Calculated properties

[PBEsol ΔSCF on r2SCAN+rVV10 geometries] O-covered Mo(110) (0.50 ML, threefold sites, 2×1), surface Mo atom (bonded to O, H and 10 Mo; 1.2 Å below the adsorbate-free surface's top heavy atom; one of 2 alike) beside reacted SiH4 (split into SiH3 (on O) and H (on Mo)), coverage 0.89 per nm² (remark: its lab check passed, but had no case like this; other products may be lower): binding energy of the Mo 3d5/2 photoemission line (zero at the Fermi level, calibrated using one measured line) = 227.99 eV, Mo 3d5/2 core-level shift with respect to the substrate line = 0.09 eV